Simulation summary

According to DFT (LDA), Ni3SnPbS2 (space group R-3m) (+3% biaxial strain in the (0001) plane, other dimensions held) has a density of states within about 0.2 eV of the Fermi level of 0.486 states/eV per atom.
At the DFT (LDA) level, VNbSiN (space group R3m) (P = 6 GPa) shows a density of states within about 0.2 eV of the Fermi level of 0.970 states/eV per atom and a mean Fermi velocity of 2.947 10⁵ m/s.
According to DFT (LDA), Ti3Sn (space group Cmcm) (-1% uniaxial strain along [010]) has a density of states within about 0.2 eV of the Fermi level of 0.932 states/eV per atom, an energy relative to the unstrained cell of 0.862 meV/atom and a uniaxial stress, positive in tension of -1.401 GPa.
At the DFT (LDA) level, CuAl$_7$ (space group C2/m) (-2.4% isotropic strain within the (001) plane) shows a density of states within about 0.2 eV of the Fermi level of 0.361 states/eV per atom.
According to TPSS, zinc silicon nitride (space group P$\bar{6}$m2) (P = 8 GPa) has a density of states within about 0.2 eV of the Fermi level of 0.350 states/eV per atom and a mean Fermi velocity of 3.785 10⁵ m/s.
At the vdW-DF-cx level, BiSbTe3 (space group Cm) (at 1 GPa) (remark: doubtful) shows a density of states within about 0.2 eV of the Fermi level of 0.070 states/eV per atom.
At the LAK level, NiGeS2 (space group P-3m1) (on the lattice of NiPtS2) shows a density of states within about 0.2 eV of the Fermi level of 0.574 states/eV per atom and a mean Fermi velocity of 4.347 10⁵ m/s.
According to TPSS, Au$_3$In$_4$Sn$_2$ (space group P$\bar{3}$m1) (67% unlike-species pairs, P$\bar{3}$m1 ordering) has a density of states within about 0.2 eV of the Fermi level of 0.359 states/eV per atom and an energy relative to the P3m1 order of -0.488 meV/atom.
According to DFT-PBEsol, Cr$_3$VSi$_4$ (space group R3) has a density of states within about 0.2 eV of the Fermi level of 0.911 states/eV per atom.
According to r²SCAN+rVV10, PbSi$_4$C$_3$Ge$_2$ (space group R3m) (P = 6 GPa) has a density of states within about 0.2 eV of the Fermi level of 0.152 states/eV per atom.
According to DFT-PBE, Fe3GaP (space group Pm-3m) has a density of states within about 0.2 eV of the Fermi level of 0.530 states/eV per atom, a spin polarisation near the Fermi level of -10.48 % and a largest spin moment on one atom of 2.143 μB.
According to DFT-PBE, ordered W$_{0.5}$Mo$_{0.5}$N (space group P3m1) has a density of states within about 0.2 eV of the Fermi level of 0.678 states/eV per atom, a shear modulus (Hill average) of 74.20 GPa, a Young's modulus (Hill average) of 204.5 GPa, an elastic constant C11 of 347.2 GPa, an elastic constant C12 of 191.0 GPa and an elastic constant C13 of 233.4 GPa.
At the DFT-PBE level, TlGeN$_2$ (space group P6$_3$/mmc) shows a density of states within about 0.2 eV of the Fermi level of 0.350 states/eV per atom.
At the DFT-PBE level, ZrNbN$_2$ (space group P4/mmm) ((001) biaxial strain, ε$_∥$ = +1%, ε$_⊥$ = 0) shows a density of states within about 0.2 eV of the Fermi level of 0.471 states/eV per atom, an energy relative to the unstrained cell of 4.514 meV/atom and a mean in-plane stress, positive in tension of 6.425 GPa.
According to DFT-PBEsol, LaZn$_3$Si$_2$ (space group P6/mmm) has a density of states within about 0.2 eV of the Fermi level of 0.457 states/eV per atom.
At the DFT-r2SCAN level, Zr3CN (space group R3c) shows a density of states within about 0.2 eV of the Fermi level of 0.719 states/eV per atom.
According to DFT-PBE, RuCo$_3$Si$_4$ (space group R3) has a density of states within about 0.2 eV of the Fermi level of 0.636 states/eV per atom, a spin polarisation near the Fermi level of -30.26 % and a largest spin moment on one atom of 0.199 μB.
According to rev-vdW-DF2, rock-salt InSe (space group Fm-3m) has a density of states within about 0.2 eV of the Fermi level of 0.516 states/eV per atom, a mean Fermi velocity of 8.176 10⁵ m/s, a shear modulus (Hill average) of 16.54 GPa, a Young's modulus (Hill average) of 44.85 GPa, an energy relative to the R3m structure of 23.80 meV/atom and a Poisson's ratio (Hill average) of 0.356.
According to AM05, Ba$_3$Al$_2$Sn$_2$ (space group Immm) (+1.6% isotropic strain within the (001) plane) has a density of states within about 0.2 eV of the Fermi level of 0.376 states/eV per atom.
At the PBEsol+SOC level, ordered Sn$_{0.5}$Ge$_{0.25}$Si$_{0.25}$ (space group Pmm2) (-0.75% isotropic strain within the (001) plane) shows a density of states within about 0.2 eV of the Fermi level of 0.069 states/eV per atom.
At the WC+SOC level, V (space group Im-3m) shows a density of states within about 0.2 eV of the Fermi level of 1.728 states/eV per atom and a mean Fermi velocity of 4.091 10⁵ m/s.
At the PW91 level, Li$_3$TlTe$_3$ (space group Pm$\bar{3}$m) (+1% isotropic strain within the (111) plane) shows a density of states within about 0.2 eV of the Fermi level of 0.442 states/eV per atom.
At the DFT-PBEsol level, hcp Y (space group P63/mmc) (+2.4% biaxial strain in the (0001) plane) shows a density of states within about 0.2 eV of the Fermi level of 1.863 states/eV per atom, a mean Fermi velocity of 2.804 10⁵ m/s, an energy relative to the unstrained cell of 9.041 meV/atom and a mean in-plane stress, positive in tension of 2.007 GPa.
At the LAK level, CoPtNi2 (space group Pmmm) shows a density of states within about 0.2 eV of the Fermi level of 0.755 states/eV per atom, a mean Fermi velocity of 3.587 10⁵ m/s, a spin polarisation near the Fermi level of -65.07 % and a largest spin moment on one atom of 2.053 μB.